| Formula | Space group | Case | Functional | Lattice energy in HSE06 without a dispersion term [kJ/mol] |
|---|---|---|---|---|
| P4S7 | P21/c | scheme: MBD, parts: molecules | HSE06 without dispersion (on r²SCAN+rVV10's structures) | -1.1 |